{"formula": "Ga3Al3NP3As2", "sg": "Pm, no. 6", "xc": "mTASK", "electron effective mass [m_0]": 0.21}
{"formula": "ordered Cu2Mo0.5W0.5Se4", "sg": "I-4m2, no. 119", "xc": "v2-sregTM", "electron effective mass [m_0]": 1.04}
{"formula": "Zr4O4TeS3", "sg": "I4mm, no. 107", "xc": "TASK", "remark": "doubtful", "electron effective mass [m_0]": 0.43}
{"formula": "Mg3Se2Te", "sg": "Cc, no. 9", "xc": "r2SCAN+rVV10", "electron effective mass [m_0]": 0.20}
{"formula": "AlIn3O6", "sg": "Cm", "xc": "r²SCAN", "electron effective mass [m_0]": 0.23}
{"formula": "Na4LiSbO5", "sg": "Cm", "xc": "PBEsol", "electron effective mass [m_0]": 0.37}
{"formula": "ordered CdS0.4Te0.6", "sg": "Imm2, no. 44", "xc": "r²SCAN", "electron effective mass [m_0]": 0.10}
{"formula": "AgCu3Sb4S8", "sg": "Pm, no. 6", "xc": "LDA", "electron effective mass [m_0]": 0.36}
{"formula": "Sn2SiS4", "sg": "Cm", "xc": "HSE06", "remark": "doubtful: the cells may differ in a second way, such as a distortion that only some of them made, so their differences needn't come from the stated change", "electron effective mass [m_0]": 0.83}
{"formula": "InSbS", "sg": "Cm", "xc": "r²SCAN", "electron effective mass [m_0]": 0.21}
{"formula": "strontium calcium ruthenium hydride SrCaRuH6", "sg": "F-43m, no. 216", "xc": "PBEsol", "electron effective mass [m_0]": 0.67}
{"formula": "Fe4As3PSe4", "sg": "P1", "xc": "PBEsol", "electron effective mass [m_0]": 2.63}
{"formula": "Bi2VSbO8", "sg": "I-4", "xc": "HSEsol+SOC", "electron effective mass [m_0]": 0.91}
{"formula": "Al6P5As", "sg": "C2", "xc": "PBEsol", "electron effective mass [m_0]": 0.31}
{"formula": "CaCu3Si3GeO12", "sg": "R-3", "xc": "GAM", "remark": "doubtful", "electron effective mass [m_0]": 4.02}
{"formula": "ordered Ba0.25Sr0.75S", "sg": "P6_3/mmc, no. 194", "xc": "LDA", "electron effective mass [m_0]": 0.53}